Calculated properties

A neutral titanium vacancy defect (VTi) (next to 6 N) in Ti<sub>3</sub>HfCN<sub>3</sub> [P4/mmm, tetragonal] (32-atom cell, from the pure elements) was studied in MACE-MPA-0 (machine-learned potential), where its ΔE<sub>f</sub> equals 3.4 eV.